| Crystal | Functional | Remark | Dissociation energy D_0 [eV] |
|---|---|---|---|
| reaction Pt(O2CH)2⁺(g) → Pt(O2CH)⁺(g) + O2CH(g) | ωB97M-V//ωB97X-D3(BJ) | not checked against measurements | 3.77 |